Simulation summary

crystal  symmetry  system  theory  remark  result
H-covered Si(110) with one adatom bound to each topmost Si  -  etch step (*Si)SiF3 + HF(g) → *SiH + SiF4(g) (HF breaking the last Si-Si back bond; once the site has reacted with 2 HF), in-plane cell area of 1.25 nm²  r2SCAN+rVV10  its k-points omit Γ, so the gap may be too wide; may include the relief of strain in an etched pit  top of the slab's occupied states relative to vacuum at the end of the step, with any evolved gas removed -5.35 eV; vacuum-aligned lowest unoccupied level of the product slab, free of gaseous products -3.23 eV
HfF₄(100) carrying one additional HfF₄ formula unit  -  reaction Hf* + 4 F* + 2 Al(CH3)3(g) → HfF2(CH3)2(g) + 2 AlF(CH3)2(g) at the added Hf atom (originally bonded to 6 F), cell area 1.52 nm²  ωB97M-V//r2SCAN+rVV10  r2SCAN+rVV10 missed its lab check on which materials etch  energy change of the overall reaction per etched atom 2.49 eV
hydrogen interstitial defect in amorphous In-Ga-Zn oxide of metal composition In:Ga:Zn = 3:1:1  -  averaged across sites  HSE06  a learned potential made the glass; not checked against measurements; leaves out levels buried in the valence band, so may be too shallow; some of its traps are shallow in r2SCAN, and may ionise in a larger cell  filled Kohn-Sham defect level relative to the conduction band minimum (charge -1, as a hydroxyl beside two trapped electrons) -0.71 eV
Pt  Fm3̄m  unsupported nanowire of diameter 1.25 nm with its axis along [111], made, 55 atoms/cell  r2SCAN on rescaled PBEsol geometries  -  DOS at EF 1.75 states/(eV atom)
amorphous InZnO_x (In/Zn = 1/1)  -  In atom (bonded to 6 O; 3.75 Å from the defect) at interstitial H (charge +1; as a hydroxyl; nearest metals In at 2.3 Å, Zn at 2.5 Å, In at 2.6 Å, In at 2.6 Å and In at 2.9 Å)  r2SCAN  such values missed their lab check, which had only other elements; a learned potential made the glass  quadrupole coupling constant C_Q of ¹¹⁵In 127 MHz; EFG tensor asymmetry 0.46
gas-phase reaction SiBrI3 → SiI3 + Br  -  -  a collision-limit estimate on r2SCAN-D4//PBE0-D3(BJ) with Lindemann falloff  not checked against measurements  log10 of the upper-bound rate coefficient in s⁻¹ (300 °C, 100 Pa N₂ buffer gas) -14.0
an extra Ir atom in organosilicate glass (SiCOH) with two methyl groups to three Si  -  charge +1, Fermi level at mid-gap, mean over cells' lowest sites  HSE06 on r2SCAN geometries  not checked against measurements; the glass is a bond-switching model  solution energy referenced to the isolated Ir atom -2.31 eV
clean InP(110) with adsorbed WF₆  -  non-dissociative adsorption, θ = 0.68 nm⁻²  r2SCAN+rVV10  -  surface preparation energy (distortion to the adsorption geometry) 0.29 eV; deformation energy of the adsorbate 1.56 eV; interaction energy of the deformed adsorbate and surface -2.71 eV; change in nonlocal dispersion energy on adsorption -0.36 eV
hydroxylated α-Al₂O₃ substrate, (0001) face, bridging OH site density 15.3 nm⁻²  -  reaction O-MoCl4* + H2O → O-MoCl3(OH)* + HCl (co-reactant's ligand exchange; following O-H* + MoCl5 → O-MoCl4* + HCl; the grafted Mo is bonded to one O of the surface), surface supercell of 1.37 nm²  HSE06-D3(BJ)//r2SCAN+rVV10  not checked against measurements  energy of adsorption before reaction, with negative values for bound states -0.70 eV; ΔE_rxn from the separated reactants to the separated products 0.35 eV; ΔE_rxn from the separated reactants to the adsorbed products, prior to desorption -0.22 eV; ΔE_des of the gaseous product 0.58 eV
an isolated pair of neutral P and K atoms  -  lowest electronic state found, spin-unrestricted  scalar-relativistic PBE0  unlike r2SCAN's  difference between the numbers of majority- and minority-spin electrons at 0.7 Å 0.00
the reaction Pt(cyclo[CCHCHCHCH])(CH3)3* → Pt(CH3)3* + cyclo[CCHCHCHCH]* on Si-terminated PtSi(011) (axes b < a < c)  -  -  harmonic transition-state theory on optB88-vdW//rev-vdW-DF2  the same calculation in rev-vdW-DF2 missed its lab check on barriers  log10 of the forward rate coefficient in s⁻¹ at 200 °C 5.8; log10 of the forward rate coefficient in s⁻¹ at 300 °C 7.2; log10 of the forward rate coefficient in s⁻¹ at 400 °C 8.1; log10 of the site-normalized backward rate constant in s⁻¹ at unit coverages, 300 °C 1.8
electron-impact ion-pair formation from gas-phase MoSCl giving MoS⁺ and Cl⁻  -  -  ωB97M-V//ωB97X-D3(BJ)  not checked against measurements  thermochemical threshold at 0 K 8.21 eV